Computed values

a-InGaZnO₄, O atom (bonded to 2 Ga and 1 Zn; 3.36 Å from the defect) at interstitial H (charge -1; as a hydroxyl; nearest metals Zn at 2.4 Å, Ga at 2.5 Å, Ga at 2.5 Å, In at 2.7 Å and Zn at 3.2 Å)
functional: HSE06 on r2SCAN geometries
remark: such values missed their lab check; a learned potential made the glass; metals trap two of the electrons, and in HSE06 such forms are almost never as stable as charge +1; includes a lasting rearrangement of the glass
C_Q(¹⁷O): 5.87 MHz